Simulation summary

At the MACE-MPA-0 (machine-learned potential) level, SnNb3Ge5 in C2 shows an incompressibility of 179 GPa.